Task: estimate the HSE06 result for Bi2Si4O11 [P42/m].
Answer: computed band gap 5.62 eV